First-principles data

| formula | space group | functional | average volume per atom [Å^3/atom] |
|---|---|---|---|
| ThW2SiC | Cmcm, orthorhombic | DFT (r2SCAN) | 17 |
| InTe2 | Cmcm, orthorhombic | DFT (r2SCAN) | 32 |